clean platinum (111) surface, reaction HfCl4 → HfCl3* + Cl* at a full inhibitor layer of aniline (bound by aniline → aniline*; 1.8 per nm²), 1.67 nm² cell, gas at 10 Pa / transition-state theory on r2SCAN+rVV10 (remark: not checked against measurements; from a constrained structure, not a true saddle; the product can fall back, so it assumes a further step that takes 1 s; the top may be a constrained point on the way into the layer; with estimated vibrations) / log10 of the net rate per site in s⁻¹, ignoring competing reactions (150 °C): 4.2 / log10 of the net rate per site in s⁻¹, ignoring competing reactions (250 °C): 4.1 / log10 of the net rate per site in s⁻¹, ignoring competing reactions (350 °C): 3.4
amorphous TiO2 with 4.1 OH per nm², reaction C5H13O2Si* + H2O → C5H14O3Si + H* at a full inhibitor layer of trimethoxy(propyl)silane (bound by Si(nPr)(OMe)3 + H* → SiC5H13O2* + CH4O; 2.0 per nm²), 1.46 nm² cell, gas at 10 Pa / transition-state theory on HSE06-D3(BJ)//r2SCAN+rVV10 (remark: r2SCAN+rVV10 missed its lab check on layers' densities and losses; one patch of a glass that a learned potential made; the loss may only thin the layer; the reference surface relaxed to a lower form) / log10 of the net rate per site in s⁻¹, ignoring competing reactions (150 °C): -12.1 / log10 of the net rate per site in s⁻¹, ignoring competing reactions (250 °C): -9.9 / log10 of the net rate per site in s⁻¹, ignoring competing reactions (350 °C): -8.4 / log10 of the net rate per site in s⁻¹, ignoring competing reactions (450 °C): -7.3
clean ruthenium (0001) surface, reaction HfCp(NMe2)3 → C11H22HfN3* + H* (by C-H scission; HfCp(NMe2)3 = (cyclopentadienyl)tris(dimethylamido)hafnium) at a full inhibitor layer of hexafluoroacetylacetone (enol) (bound by Hhfac → C5HO2F6* + ½ H2; 2.5 per nm²), 1.57 nm² cell, gas at 10 Pa / transition-state theory on r2SCAN+rVV10 (remark: not checked against measurements; a product has no bond to the surface, and might desorb; an unconfirmed saddle; assumes that the H is carried off; the inhibitors move aside, over an unknown barrier; with estimated vibrations) / log10 of the net rate per site in s⁻¹, ignoring competing reactions (150 °C): -3.6 / log10 of the net rate per site in s⁻¹, ignoring competing reactions (250 °C): -4.2 / log10 of the net rate per site in s⁻¹, ignoring competing reactions (350 °C): -4.7
bare Co(0001), reaction [C4H7O]* + HfCl4 → Cl* + [C4H7O]HfCl3* at a full inhibitor layer of butanal (bound by butanal → C4H7O* + ½ H2; 6.1 per nm²), less one molecule per cell,, 1.47 nm² cell, gas at 10 Pa / transition-state theory on r2SCAN+rVV10 (remark: not checked against measurements; from a constrained structure, not a true saddle; the product can fall back, so it assumes a further step that takes 1 s; the reference layer relaxed to a lower form; the top may be a constrained point on the way into the layer; with estimated vibrations) / log10 of the net rate per site in s⁻¹, ignoring competing reactions (150 °C): -3.9 / log10 of the net rate per site in s⁻¹, ignoring competing reactions (250 °C): -3.3 / log10 of the net rate per site in s⁻¹, ignoring competing reactions (350 °C): -4.4